At the r2SCAN+U level, NiPtGeO5 (P-1) shows a calculated minimum direct band gap of 1.10 eV.

According to DFT (r2SCAN), ScRhB (P-62m, hexagonal) has a ρ of 6.82 g/cm^3, an E_hull (compound itself excluded from the hull) of 171 meV per atom, a cohesive energy Ec of 5.99 eV atom⁻¹ and an electronic density of states at the Fermi level N(EF) of 0.29 per eV per atom.

According to r2SCAN+U, V3O4 (I41md, tetragonal) has a ρ of 4.77 g/cm^3.

According to r2SCAN+rVV10, TiP3N6 (P1, triclinic) has a maximum on-site magnetic moment of 0.75 μB, a spontaneous magnetization of 0.11 T and an energy of the lowest non-ferromagnetic order relative to the ferromagnetic state of 2 meV per magnetic atom.